DFT results

Crystal, Space group, Functional, Remark, Result
AlIn3P4Te4Zn4(10-11) surface, #160, DFT-r2SCAN, may be polar, surface energy γ 0.72 J m-2
AlGa2N3, #36, DFT-r2SCAN, -, crystal density 5.22 g/cm3; energy relative to the most stable decomposition products 1 meV per atom; cohesive energy (E_coh) 4.92 eV per atom